Simulation summary

crystal & space group & case & theory & remark & substitution energy [eV] \\
\hline
C15 V$_{2}$Ta & Fd-3m, cubic & niobium at the tantalum position, substituted fraction x = 1/8 & PBEsol & - & 0.19 \\
Zn$_{6}$MgTe$_{7}$ & R3m, rhombohedral & gallium at the zinc position (site 5 of 6), substituted fraction x = 1/18 & r²SCAN+D4 & doubtful & 1.39 \\
Ru$_{2}$MgGe$_{2}$ & P4/mbm, tetragonal & platinum at the ruthenium position, substituted fraction x = 1/12 & r²SCAN+rVV10 & - & 0.01 \\
CdCN2 & R-3m & Ti substituting for Cd, 1 in 16 & MACE-MPA-0+D3(BJ) (machine-learned potential) & - & -3.02 \\
Mg2Cu3P & P63/mmc & Au substituting for Mg, 1 in 12 & HSE06 & doubtful: it includes the strain energy of another functional's geometry & 0.02 \\
Zn$_{4}$ScCa & F-43m, cubic & aluminum at the zinc position, substituted fraction x = 1/16 & LDA & doubtful: it includes the strain energy of another functional's geometry & -0.23 \\
orthorhombic perovskite ZnGeO$_{3}$ & - & palladium at the germanium position, substituted fraction x = 1/8 & PET-OMAD-S+D3(BJ) (machine-learned potential) & - & 4.43 \\
Nb3Au2 & I4/mmm & Pt substituting for Au, 1 in 10 & r2SCAN & - & -0.71 \\